Simulation summary

At the PBE0-D3(BJ) on r2SCAN+rVV10 geometries level, the reaction In-O + NH3 → In-NH2 + H-O of one molecule with one In-O bond in amorphous-phase InGaZnO4 (for one 2.14 Å bond chosen as representative, with 6 O around the In under attack and 1 Ga plus 2 In around the leaving O, at 120° and 131° to the bond) (remark: a learned potential made the glass) shows a calculated electronic gap of the cell at k = 0 before the gas molecule enters of 3.34 eV, a calculated Γ-point band gap of the supercell in the pre-reaction complex of 3.30 eV, a calculated Γ-point band gap of the cell at the transition state of 3.38 eV and a calculated cell bandgap at the Γ point after the reaction of 3.43 eV.